{"formula": "Sc3MgIn", "sg": "Cmcm", "xc": "r2SCAN meta-GGA", "n(Sc 3d) per atom summed over filled states": 1.9, "occupied Sc 3d band center relative to the Fermi level [eV]": -1.11, "n(In 5s) per atom summed over filled states": 1.3, "occupied In 5s band center relative to the Fermi level [eV]": -5.89, "n(In 5p) per atom summed over filled states": 3.1, "occupied In 5p band center relative to the Fermi level [eV]": -2.09}